At the r²SCAN+rVV10 level, the reaction O-H* + VOCl3 → O-VOCl2* + HCl (first ligand exchange) on hydroxylated m-HfO2(-111) (2.3 terminal OH nm⁻², 2.3 bridging OH nm⁻²) (surface supercell of 1.31 nm²) (remark: the saddle covers only part of the step; the saddle may be that of another motion) shows a H-Cl distance at the transition state (a bond that the reaction forms) of 3.27 Å, a V-O distance at the transition state (a bond that the reaction forms) of 1.98 Å, a O-H distance at the transition state (a bond that the reaction breaks) of 0.97 Å, a V-Cl distance at the transition state (a bond that the reaction breaks) of 2.23 Å and a lower bound on the transition state's imaginary frequency of 24 cm-1.
According to r²SCAN+rVV10, the reaction N-TaCl4* + H → N-TaCl3* + HCl (ligand's removal by a hydrogen atom; following N-H* + TaCl5 → N-TaCl4* + HCl; the grafted Ta is bonded to one N of the surface) on θ-TaN(0001) capped by a complete NH layer in place of the next N plane (surface supercell of 0.89 nm²) has a H-Cl distance at the transition state (a bond that the reaction forms) of 1.76 Å, a Ta-Cl distance at the transition state (a bond that the reaction breaks) of 2.39 Å and a lower bound on the transition state's imaginary frequency of 837 cm-1.